Calculated properties

Calculations on the gas-phase dissociation SiH2(OMe)2 → SiH(OMe)2 + H with B2GP-PLYP-D3(BJ)//ωB97X-D3(BJ) (remark: not checked against measurements) yield a bond dissociation energy at 0 K of 3.94 eV.

Calculations on B_S in free-standing monolayer 1T-SnS₂ with r2SCAN+rVV10 (remark: the same atoms are lower as another defect; such values missed their lab check) yield a transition level above valence band (+2/+1) of 0.03 eV, a transition level below conduction band (+2/+1) of 1.92 eV, a transition level relative to the vacuum level (+2/+1) of -7.08 eV, a transition level above valence band (+1/-1) of 1.16 eV, a transition level below conduction band (+1/-1) of 0.79 eV and a transition level relative to the vacuum level (+1/-1) of -5.95 eV.

With LC-ωPBE-D3(BJ)/SMD//B3LYP-D4, we obtain for the aqueous cleavage of the B-O bond of B(OH)2-OSi(OH)3 (a cluster model of borosilicate glass) by H2PO4⁻ (3 further explicit waters, etchant at 1 mol/L, associative path) (remark: this method missed its lab check; in ωB97M-V/SMD it lies below a neighboring minimum, so is no barrier from that side) a Gibbs energy of the second transition state relative to the separated reactants (H transfer, 25 °C) of 28.0 kJ/mol and a Gibbs energy of the third transition state relative to the separated reactants (B-O breaks, 25 °C) of 33.2 kJ/mol.

Calculations on CoCp(CO)2 adsorbed on bare RuAl(110) (coverage 1.00 per nm², intact) with rev-vdW-DF2 yield a shortest bond from adsorbate C to surface Ru of 1.99 Å.

With r2SCAN on HSE06 geometries, we obtain for a Fe substitutional on Ga (FeGa) in wurtzite gallium nitride (charge -1, spin 2, about Cs symmetry, nucleus: Ga with 4 N at 1.91 to 1.96 Å, 3.17 Å from the atom with the most spin, mean of 2 alike) a quadrupole coupling eQVzz/h of ⁶⁹Ga of -11.7 MHz and a net spin on the atom (in its Voronoi cell) of 0.009 electrons.

With r2SCAN+rVV10, we obtain for a H substitutional on Se (HSe) in α-germanium selenide a Bader charge of the H atom (defect charge +1) of -0.37 e and a Bader charge of the H atom (defect charge -1) of -0.37 e.

Calculations on the O–Zn complex (Oᵢ–Zn_Si) in c-silicon (charge -1, spin 1/2, about Cs symmetry, nucleus: Zn with 4 Si at 2.34 to 2.48 Å, part of the defect, 2.48 Å from the atom with the most spin) with HSE06 (remark: the isotropic part lacks core polarization) yield a principal ⁶⁷Zn hyperfine value (smallest in size) of 9.57 MHz, a principal ⁶⁷Zn hyperfine value (middle in size) of -23.1 MHz and a principal ⁶⁷Zn hyperfine value (largest in size) of -27.0 MHz.

Calculations on Mn adatom on a free-standing 1H-NbS₂ monolayer containing a single top-layer S vacancy (at the transition state for passing through) with rev-vdW-DF2 yield a height above the sheet's mid-plane of -0.52 Å, a Bader charge of Mn of 0.56 e, a Hirshfeld moment of Mn of 1.93 μB, a net spin moment of 1.39 μB, a shortest Mn-S distance of 2.16 Å and a shortest Mn-Nb distance of 2.51 Å.

Calculations on the reaction CH3CH* → CH3C* + H* on Si-terminated HfSi(210) (axes b < c < a) with r2SCAN+rVV10//rev-vdW-DF2 (remark: the same calculation in rev-vdW-DF2 missed its lab check) yield an activation barrier from the adsorbed reactant of 1.15 eV.

Calculations on the gas-phase dissociation WF5(OSiMe3) → WF4(OSiMe3) + F with B2GP-PLYP-D3(BJ)//ωB97X-D3(BJ) (remark: not checked against measurements) yield a bond dissociation energy at 0 K of 5.05 eV.

With transition-state theory on optB88-vdW//r2SCAN+rVV10, we obtain for the reaction aniline → C6H6N* + H* (by C-H scission, with the H going to the surface's N) on TiN (100), bare (1.16 nm² cell, gas at 10 Pa) (remark: r2SCAN+rVV10 missed its lab check on sticking probabilities; the product can fall back, so it assumes a further step that takes 1 s; with estimated vibrations) a log10 of the net rate per site in s⁻¹, ignoring competing reactions (150 °C) of -15.9, a log10 of the net rate per site in s⁻¹, ignoring competing reactions (250 °C) of -14.5, a log10 of the net rate per site in s⁻¹, ignoring competing reactions (350 °C) of -14.4 and a log10 of the net rate per site in s⁻¹, ignoring competing reactions (450 °C) of -14.3.

With ωB97M-V//ωB97X-D3(BJ), we obtain for dissociative electron attachment to gas-phase IrFCl₃ yielding Cl⁻ and IrFCl₂ (remark: not checked against measurements) a thermochemical threshold energy at 0 K of -1.32 eV.

With B3LYP-D4/C-PCM with no outer waters, we obtain for [ReO₃(HO₂)(H₂O₂)(H₂O)] dissolved in water (distorted octahedral, singlet, ligand bound by 1 O and 1 OH, protonated at O ×2 and coordinated O; ligand, in any protonation state: peroxide) a O-H bond length of the most positive H of 0.973 Å, a zero-point energy of 213.0 kJ/mol and a coordination number of Re of 6.

Calculations on the gas-phase oxygen transfer MoO2(acac)2 + CO → MoO(acac)2 + CO2 (acac: acetylacetonate) with ωB97X-D3(BJ) yield a Hirshfeld charge on the Mo in the first product of 0.67 e, a C-O distance (new bond in the second product) of 1.16 Å, a C-O Mayer bond order (new bond in the second product) of 2.11 and a Hirshfeld charge on the C in the second product of 0.35 e.

Calculations on V_Ni-V_Si divacancy in nickel monosilicide (NiSi) [Pnma, no. 62] with r2SCAN (remark: not checked against measurements) yield a migration volume (along b) of -2.9 Å³, a Vineyard attempt frequency (along b) of 230 THz and a magnitude of the saddle's imaginary frequency (along b) of 2.7 THz.

With PBEsol, we obtain for tetragonal (P42/nmc) Hf0.5Zr0.5O2 with Ge on 6.25% of the cation sites (clamped to the polar phase's (111) plane at +1% biaxial strain, in its own lowest orientation, one quasi-random Hf15Zr15Ge2O64 cell) (remark: the same calculation in r2SCAN+rVV10 missed its lab check; the tetragonal cell is distorted, and is tetragonal only on average) a mean static permittivity (at fixed strain) of 36.5, a static permittivity normal to the film (at fixed strain, with its fourfold axis at about 55° to the film's normal) of 35.7, a lowest principal static permittivity (at fixed strain) of 20.4, a middle principal static permittivity (at fixed strain) of 42.3 and a highest principal static permittivity (at fixed strain) of 46.7.